amorphous In-Ga-Zn-O (In:Ga:Zn = 1:3:2), In atom (bonded to 6 O at 2.11 to 2.37 Å), defect-free, quenched sample 4 | HSE06 on r2SCAN geometries (remark: such values missed their lab check, which had only other elements; a learned potential made the glass) | ¹¹⁵In NQCC (C_Q) -254 MHz
zinc-blende ZnS in F-43m, Sb on S's site, with the pure elements as reservoirs | r2SCAN with HSE06 band edges (remark: not checked against measurements) | formation energy with the Fermi level at midgap 3.49 eV | q minimizing the formation energy E_f(q) at EF = Eg/2 above the VBM -1 e
amorphous Si28B6P4O75 (BPSG, 3 B : 2 P : 14 Si), one H2O molecule, at one cell's lowest site, centred 1.99 Å from the nearest atom of the undisturbed glass, closest contact H to O 1.54 Å | rev-vdW-DF2 on r2SCAN+rVV10 geometries (remark: not checked against measurements; the glass is a bond-switching model) | incorporation energy relative to the isolated gas species (negative if bound) -0.90 eV
a free-standing (110) film of 8 cation layers cut from monoclinic (P21/c) ZrO2, 1×2 cell, bare | one-shot HSE06 on r2SCAN+rVV10 orbitals and geometries (remark: this method missed its lab check; the k-mesh can miss a band edge) | ionisation potential from the bulk valence band maximum averaged over the two faces 6.81 eV
polar orthorhombic Hf0.5Zr0.5O2 (S.G. 29, Pca21), 1.56% O site vacancies, uncompensated, stress-free, one quasi-random Hf16Zr16O63 cell, uniform polarization reversal with oxygen crossing the cation planes, through Pbcm | r2SCAN+rVV10 (remark: not checked against measurements) | polarization reversal barrier 138.1 meV per formula unit | ΔE(reversed − initial), same dopant site occupancy 0.0 meV per formula unit | ferroelectric polarization Ps along c, half of the total reversal 2P_s 66.3 μC/cm2
Mo (110), bare, MoO2Cl2 adsorbed on a full inhibitor layer of C6H6 (bound by C6H6 → C6H5* + ½ H2; 2.6 per nm²), 1.54 nm² cell | r2SCAN+rVV10 (remark: it binds more strongly between the inhibitors) | d_min(Mo_molecule–C_inhibitor) 2.22 angstrom | closest O···Mo contact, O of the molecule to Mo of the surface 1.88 angstrom | height of the precursor's Mo relative to the undisturbed layer's topmost non-H atom 1.2 angstrom | net Bader charge of the adsorbed molecule -0.85 e
pristine m-WO3(001), ordered monolayer of the phosphonic acid C2H7O3P (R-PO(OH)2 → RPO3H* + H*, R = ethyl, H* on a surface anion) | BEEF-vdW on rev-vdW-DF2 geometries (remark: not checked against measurements; a small difference, which magnifies errors; at one density or more, protons moved, so the layer isn't quite the equation's product) | ΔE per added molecule (1.84 → 3.69 molecules/nm², ΔE < 0 favorable) -1.3 eV
amorphous Al2O3 with a surface fluorine density of 7.2 nm⁻², Al atom (bonded to 2 C, and to F of the surface) of intact adsorbed AlEt3, coverage 0.90 per nm² | HSE06 ΔSCF on r2SCAN+rVV10 geometries (remark: not checked against measurements; one small patch, and a learned potential made the glass; the surface is metastable, as it has a lower form; partly dissociated, with a bond stretched by over 18%; a bond of the surface opens) | Al 2p3/2 core-level shift (CLS) referenced to Al with 3 bonded C neighbors in the isolated AlEt3 molecule 1.53 eV